Simulation summary

Q: What does r2SCAN meta-GGA give for LiFeTe2 (space group P-3m1)?
A: The net magnetic moment μ is 0.00 μB/atom.

Task: estimate the SCAN result for monoclinic BiNbO$_{4}$ (space group C2, #5).
Answer: net magnetic moment μ 0.00 μB/atom